Calculated properties

compound	symmetry	case	method	remark	result
Ge-substituted AlAs (F-43m, 3.12% Ge occupancy on the As site, 6.8×10²⁰ cm⁻³)	-	periodic array of neutral dopants, at the undoped r2SCAN lattice, no spin-orbit coupling	TASK on r2SCAN geometries	the same calculation in HSE06 missed its lab check	calculated doping-induced band gap change between the host-like band edges -0.173 eV
monolayer TaOI2 in the NbOI2 structure	-	relaxed from a polar start	LDA	the same calculation in r2SCAN+rVV10 missed its lab check; it has no polar well	ferroelectric displacement of the metal cations along the M–O chain axis 0.000 Å
amorphous mixed oxide of indium, gallium and zinc in the atomic proportions 5:1:6	-	In atom (bonded to 6 O; 3.77 Å from the defect) at an O vacancy holding one H (charge -1; as H on metal; the missing O was bonded to 3 In and 1 Ga; nearest metals In at 2.2 Å, In at 2.6 Å, Ga at 2.7 Å, In at 2.8 Å and In at 3.3 Å)	r²SCAN	not checked against measurements; a learned potential made the glass; it may ionize in a larger cell; metals trap two of the electrons, and in HSE06 such forms are almost never as stable as charge +1; without the cell's charged background, about 0.2 eV higher per unit of positive charge; with the core hole its sign may differ	initial-state In 1s binding energy relative to the average for indium in the defect-free film 0.35 eV; initial-state chemical shift of the In 1s XPS binding energy from the same atom's defect-free value -0.09 eV
unpassivated 4H-SiC(11-20)	-	etch step F2(g) → F (on 1 C) + F (on 1 Si) (F2 breaking its F-F bond), 1.07 nm² cell	r2SCAN+rVV10	not checked against measurements	energy of reaction, separated reactants to product -6.98 eV
amorphous In-Zn-O with In:Zn = 2:1	-	In atom (bonded to 6 O at 2.11 to 2.48 Å), defect-free, quenched sample 8	LAK on r2SCAN geometries	such values missed their lab check, which had only other elements; a learned potential made the glass	indium-115 quadrupolar coupling C_Q 156 MHz
atomic H adsorbed on Ru(10-15) precovered with 1.8 dmbd per nm²	-	1.69 nm² cell, dmbd: 2,3-dimethylbutadiene	rev-vdW-DF2	this method missed its lab check on clean surfaces; the clean surface's cell may differ in width	change in adsorbate binding energy from the clean surface (positive = weakened, negative = strengthened) -0.01 eV
amorphous Ga-Zn oxide (Ga:Zn = 1:1)	-	Ga atom (bonded to 4 O; to 5 O without the defect; 2.96 Å from the defect) at an O vacancy holding two H (charge +2; as one H on metal and a hydroxyl; the missing O was bonded to 2 Ga and 1 Zn; nearest metals Ga at 1.5 Å, Zn at 2.4 Å, Ga at 2.5 Å, Zn at 3.1 Å and Zn at 3.3 Å)	HSE06 on r2SCAN geometries	such values missed their lab check; a learned potential made the glass	⁷¹Ga C_Q -29.8 MHz
MoN (molybdenum mononitride)	Pnma, orthorhombic	interstitial Na atom (Na_i)	r²SCAN	not checked against measurements; the perfect host can distort, which makes this less sure; it pushes an atom of Mo off its site	E_sol(Na) vs. bulk Na 8.17 eV
MoO2Cl2 adsorbed on Si(111), with one OH on each top Si atom	-	coverage 0.87 per nm², intact	r2SCAN+rVV10	not checked against measurements; the gap nearly closes, so it's sensitive to the cell and method; an idealized termination; at best metastable, as a reacted form is lower in r2SCAN+rVV10	adsorption energy, defined as E(adsorbate/surface) − E(surface) − E(free adsorbate) -0.97 eV
Si substituting for Ni at the coincidence interface of Si-terminated NiSi2(111) with O-terminated α-quartz SiO2(0001)	-	substituting on the most compressed Ni site, one antisite atom per 0.88 nm², matched at 7:4 surface cells, rotated by 19.1°, SiO2 strained by 2.4% and 2.4%	r²SCAN	not checked against measurements; an idealized interface, with no sites tried inside the SiO2; the partner has distorted	solute segregation energy, referenced to a substitutional site in bulk NiSi2 (negative values favour segregation) 0.07 eV
amorphous mixed oxide of indium, gallium and zinc in the atomic proportions 2:3:1	-	In atom (bonded to 5 O; to 4 O without the defect; 2.74 Å from the defect) at an O vacancy (charge +2; the missing O was bonded to 3 In; nearest metals In at 2.2 Å, In at 2.4 Å, In at 2.7 Å, Ga at 2.8 Å and Zn at 3.3 Å)	LAK on r2SCAN geometries	such values missed their lab check, which had only other elements; a learned potential made the glass	indium-115 quadrupolar coupling C_Q -259 MHz
C diffusion along the Σ7 (321)[-111] symmetric tilt grain boundary in fcc Ir	-	-	PBEsol	the same calculation in r2SCAN missed its lab check	total activation energy for diffusion along [-111] 0.67 eV; total activation energy for diffusion along [1-45] 1.05 eV; activation energy in the easiest direction minus the bulk value -1.06 eV; lowest grain-boundary diffusion activation energy relative to bulk, including the segregation energy -2.44 eV
bare h-La2O3(0001)	-	band of the antisymmetric C-H stretch of CH3 bonded to Si (the lower in wavenumber of 2 such; 5 modes per cell) at the reacting site after the step SiMe3(NMe2) → SiMe3* + NMe2*, 1.2 nm² cell	r2SCAN+rVV10	not checked against measurements; the product may have lower forms	per-cell infrared absorption intensity for light polarized normal to the surface 13 km/mol
gaseous Pt(CO)2(CNMe)	-	name: dicarbonyl(methyl isocyanide)platinum	binary-encounter-Bethe (BEB) theory on G0W0 levels//ωB97X-D3(BJ)	not checked against measurements	σ_max (total electron-impact ionization) 20.4 Å²; electron energy at the ionization cross section maximum 80 eV
β-Si3N4	P63/m	Ir on Si's site, charge -2, spin 1/2, about C1 symmetry, nucleus: N with 2 Si at 1.64 Å and 1 Ir at 2.14 Å, 2.14 Å from the atom with the most spin	r2SCAN on HSE06 geometries	the ground state is unsure; in a test radical the isotropic part was over 25% off the all-electron value	¹⁴N Fermi contact hyperfine constant 35.5 MHz; ¹⁴N anisotropic hyperfine constant b (A∥ = a + 2b) 5.64 MHz
the gas-phase insertion IrH(CO)4 + SiCl2 → Ir(SiHCl2)(CO)4	-	-	CCSD(T)//ωB97X-D3(BJ)	the same calculation in ωB97M-V missed its lab check on transition metals' reaction enthalpies	Δ_rH(298 K) -190.2 kJ mol⁻¹